Ba1 Ru1 Si1 (P4/nmm) by r²SCAN+rVV10 => volume per atom 28.7 A^3/atom